Simulation summary

[OFR2] Pt3Se4Te2 (P3m1) (remark: doubtful: it includes the strain energy of another functional's geometry): enthalpy of formation = -0.4 eV/atom
[DFT (PBEsol)] B2PSeTi4 (P-6m2): density of states within about 0.2 eV of the Fermi energy = 0.565 states/eV per atom, Hill-averaged shear modulus GH = 96.91 GPa, polycrystalline Young's modulus (Hill) = 241.7 GPa, single-crystal elastic constant C11 = 237.3 GPa, single-crystal elastic constant C12 = 101.7 GPa, single-crystal elastic constant C13 = 116.1 GPa